Computed values

revTPSS gives Cd3SeTe2 (No. 8) (Cm ordering, 44% unlike pairs) (remark: doubtful: it includes the strain energy of another functional's geometry) an energy per atom referenced to the Cm-ordered phase with 39% unlike pairs of 2.981 meV per atom.
PBE gives GaAl2As3 (Cm) an energy per atom referenced to the Cm-ordered phase with 39% unlike pairs of 0.787 meV per atom.
GFN1-xTB (tight binding) gives Ga2AlP3 (No. 44) an energy per atom referenced to the Cm-ordered phase with 39% unlike pairs of -9.315 meV per atom.
PBE gives MgZn2O3 (No. 44) an energy per atom referenced to the Cm-ordered phase with 39% unlike pairs of -3.016 meV per atom.
r2SCANh predicts that InGaSb2 (Cm) (remark: doubtful: it includes the strain energy of another functional's geometry) has an energy per atom referenced to the Cm-ordered phase with 39% unlike pairs of 8.833 meV per atom.
PET-OMat-S (machine-learned potential) predicts that Ge2SeTe (No. 8) (Cm ordering, 50% unlike pairs) has an energy per atom referenced to the Cm-ordered phase with 39% unlike pairs of -4.868 meV per atom.